Computed values

Within transition-state theory on r²SCAN+rVV10, the reaction O-H* + RuCpEt(CO)2 → O-Ru(C5H5)(CO)2* + C2H6 (RuCpEt(CO)2 = dicarbonyl(cyclopentadienyl)(ethyl)ruthenium) on β-Si₃N₄(0001) surface with OH and NH densities of 6.0 and 6.0 nm⁻², respectively (surface cell area 1.50 nm², p = 10 Pa) (remark: not checked against measurements; the slab has a lower form) is found to have a Arrhenius activation energy of desorption of the gaseous product (250 °C) of 0.17 eV, a log10 of the prefactor of desorption of the gaseous product in s⁻¹ (250 °C) of 14.0 and a log10 of the rate constant of desorption of the gaseous product in s⁻¹ (250 °C) of 12.4. Within transition-state theory on ωB97M-V//r²SCAN+rVV10, the reaction O-H* + Hf(NEtMe)4 → O-Hf(NEtMe)3* + HNEtMe (Hf(NEtMe)4 = tetrakis(ethylmethylamido)hafnium) at a full inhibitor layer of bis(dimethylamino)dimethylsilane (bound by SiMe2(NMe2)2 + H* → SiC4H12N* + C2H7N; 1.7 per nm²) on amorphous HfO2 with 6.7 OH per nm² (1.19 nm² cell, gas at 10 Pa) (remark: not checked against measurements; a surface atom is drawn up, over an unknown barrier; one patch of a glass that a learned potential made; with estimated vibrations) is found to have a Arrhenius activation energy of desorption of the gaseous product (250 °C) of 0.59 eV and a log10 of the rate constant of desorption of the gaseous product in s⁻¹ (250 °C) of 9.2. Within transition-state theory on HSE06-D3(BJ)//r²SCAN+rVV10, the reaction O-H* + Ta(NtBu)(NMe2)3 → O-Ta(NtBu)(NMe2)2* + HNMe2 (Ta(NtBu)(NMe2)3 = (tert-butylimido)tris(dimethylamido)tantalum) on amorphous SiO2 with 4.1 OH per nm² (1.45 nm² cell, gas at 10 Pa) (remark: not checked against measurements; one patch of a glass that a learned potential made; the slab has a lower form) is found to have a Arrhenius activation energy of desorption of the gaseous product (250 °C) of 0.54 eV and a log10 of the rate constant of desorption of the gaseous product in s⁻¹ (250 °C) of 13.0. Within transition-state theory on r²SCAN+rVV10, the reaction Ru(CO)3(tmm·H)* + H2 → RuH(CO)3(tmm·H)* + H* (with that H on an atom that held the fragment, and then RuC7H8O3 leaves to the gas) on a-TiO₂ (4.1 OH/nm²) after the reaction O-H* + Ru(tmm)(CO)₃ → O-Ru(CO)₃(tmm·H)* (surface cell area 1.46 nm², p = 10 Pa) (remark: not checked against measurements; one patch of a glass that a learned potential made) is found to have a Arrhenius activation energy of desorption of the gaseous product (250 °C) of 0.78 eV, a log10 of the prefactor of desorption of the gaseous product in s⁻¹ (250 °C) of 18.5 and a log10 of the rate constant of desorption of the gaseous product in s⁻¹ (250 °C) of 11.0. Within transition-state theory on rev-vdW-DF2//r²SCAN+rVV10, the reaction Ru(tmm)(CO)3 → Ru(tmm)(CO)2* + CO (Ru(tmm)(CO)3 = tricarbonyl(trimethylenemethane)ruthenium) at a full inhibitor layer of (dimethylamino)trimethylsilane (bound by SiMe3(NMe2) + H* → SiC3H9* + C2H7N; 2.7 per nm²), less one molecule per cell, on a-WO₃ with 4.1 OH/nm² (W native oxide model) (surface cell area 1.46 nm², p = 10 Pa) (remark: not checked against measurements; one patch of a glass that a learned potential made; with estimated vibrations) is found to have a Arrhenius activation energy of desorption of the gaseous product (250 °C) of 0.14 eV and a log10 of the rate constant of desorption of the gaseous product in s⁻¹ (250 °C) of 12.7. The reaction [CH3O3S]* + MoCl5 → Cl* + [CH3O3S]MoCl4 at a full inhibitor layer of methanesulfonic acid (bound by MeSO3H + OH* → CH3SO3* + H2O; 3.6 per nm²) on a-Al₂O₃ (7.2 OH/nm²) (surface cell area 1.11 nm², p = 10 Pa) was studied in transition-state theory on optB88-vdW//r²SCAN+rVV10 (remark: not checked against measurements; in the adsorbed product the ligand only bridges to the surface; one patch of a glass that a learned potential made; the slab has a lower form; with estimated vibrations), where its Arrhenius activation energy of desorption of the gaseous product (400 °C) equals 1.46 eV and its log10 of the rate constant of desorption of the gaseous product in s⁻¹ (400 °C) equals 9.8.